Simulation summary

Experimentally, InP (F-43m) has a band gap of 1.35 eV (sphalerite, at Γ). Within r²SCAN0, zincblende InP is found to have a calculated band gap Eg of 2.31 eV.